At the DFT-r2SCAN level, the (111) face of strontium iridium carbide (Sr$_3$Ir$_2$C) (space group C2/c) (terminated by Sr over Sr) shows an E$_{surf}$ of 0.67 J/m².